DFT results

MACE-MPA-0 (machine-learned potential) run on NiAg in R-3m (remark: without LO-TO splitting) finished: top zone-centre optical mode = 211 1/cm
HSE06@PBE run on ordered WSe₀.₅Te₁.₅, 2D slab, +3% in-plane uniaxial strain perpendicular to the shortest lattice vector (remark: doubtful) finished: CBM depth below vacuum = 3.28 eV
WC run on TaNiAl₂ in I4̄m2, tetragonal, +3% axial strain in the [110] direction finished: density of states within about 0.2 eV of the Fermi energy = 0.750 states/eV per atom, mean carrier speed at the Fermi energy = 3.096 10⁵ m/s
PBE+U run on SrV₂P₄O₁₄ in P1̄, triclinic finished: unit-cell parameter a = 4.892 Å, lattice parameter b = 7.188 Å, c-axis lattice parameter = 8.074 Å
DFT-LDA run on cubic aluminum phosphide finished: volume per atom = 20.0 Å^3/atom
MACE-MPA-0 (machine-learned potential) run on Pb₂SbTaO₆ in Amm2, orthorhombic (remark: doubtful: it relaxed to a cell whose proportions differ from the given one's by over 8%; without LO-TO splitting) finished: top zone-centre optical mode = 763 1/cm
GGA-PBEsol run on MgZnSn₂O₆ in R3, rhombohedral finished: orientationally averaged effective hole mass (harmonic average) = 2.005 m_0
GFN1-xTB (tight binding) run on SnSi5C4Ge2 in P3m1, +1.5% biaxial strain in the (10-10) plane finished: density of states within about 0.4 eV of the Fermi energy = 0.109 states/eV per atom, strain energy E_s = 5.543 meV per atom, average in-plane stress (tensile positive) = 3.684 GPa